DFT results

Task: estimate the r2SCAN result for a C(Al) center in cubic ordered In0.25Al0.75P (P-43m, no. 215) (ordered alloy).
Answer: closest carbon–phosphorus distance, charge state +1 1.98 angstrom, off-centre displacement of the C atom at charge +1 0.02 angstrom, closest carbon–phosphorus distance, charge state 0 1.87 angstrom, off-centre displacement of the C atom at charge 0 0.54 angstrom, closest carbon–phosphorus distance, charge state -1 1.84 angstrom and off-centre displacement of the C atom at charge -1 0.87 angstrom